Computed values

According to harmonic transition-state theory on RPBE//rev-vdW-DF2, Al(CH₃)_ads + H_ads → Al_ads + CH₄_ads on the (321) surface of molybdenum (remark: a lower path, on which other bonds change too, may exist) has a log10 of the site-normalized forward rate constant in s⁻¹ at unit coverages, 200 °C of -4.6, a log10 of the site-normalized forward rate constant in s⁻¹ at unit coverages, 300 °C of -1.4, a log10 of the site-normalized forward rate constant in s⁻¹ at unit coverages, 400 °C of 0.9 and a log₁₀(k_−1/s⁻¹), reverse step, per site with θ = 1 for each reacting adsorbate, T = 300 °C of 1.3.